Simulation summary

m-hafnia, bismuth at the hafnium position, total spin moment of 1 μB in the 0 charge state and 0 μB in the -1 charge state
functional: DD-r2SCAN
remark: one charge is never the lowest (negative U); the host also self-traps holes; such values missed their lab check
emission width at 0 K (hole capture at charge -1): 0.53 eV

diamond cubic silicon [Fd$\bar{3}$m, #227], sulfur–nickel defect pair (S$_{Si}$–Ni$_{i}$), total magnetization (μB): 1 for q = +1, 0 for q = 0, metastable minimum for q = +1
functional: r²SCAN
remark: it has rearranged away from the named sites; such values missed their lab check
emission width at 0 K (electron capture at charge +1): 0.11 eV

beta-silicon nitride, iron in an interstitial position, total spin moment of 4 μB in the +2 charge state and 3 μB in the +1 charge state
functional: r²SCAN
remark: such values missed their lab check
emission width at 0 K (electron capture at charge +2): 0.53 eV

α-quartz SiO2 [P3221], As on Si's site next to a vacancy of O, net spin 0 μB at charge +1 and 1 μB at charge 0, in a metastable form at charge +1
functional: HSE06
remark: such values missed their lab check
emission width at 0 K (electron capture at charge +1): 0.58 eV
emission width at 0 K (hole capture at charge 0): 0.58 eV

4H-SiC [P63mc], interstitial Fe, net spin 2 μB at charge +2 and 3 μB at charge +1, in a metastable form at charge +2
functional: HISS
remark: a lower electronic state was found; such values missed their lab check
emission width at 0 K (electron capture at charge +2): 0.41 eV

alpha-gallium nitride, gallium antisite on the nitrogen site, total spin moment of 2 μB in the +2 charge state and 3 μB in the +1 charge state
functional: DD-r2SCAN
remark: such values missed their lab check
emission width at 0 K (electron capture at charge +2): 0.42 eV

IGZO [P2/m, #10], nitrogen–vacancy defect pair (N$_{O}$–Vac$_{O}$), ordered cations, O-site coordination 2 Ga + 2 Zn (2.03 Å mean) and 3 In + 1 Zn (2.12 Å mean), magnetic moment 1 μB at charge +2 and 0 μB at charge +1, metastable structure in charge state +1
functional: DD-r2SCAN
remark: the pair isn't bound at some charges; such values missed their lab check
emission width at 0 K (electron capture at charge +2): 0.42 eV
emission width at 0 K (hole capture at charge +1): 0.44 eV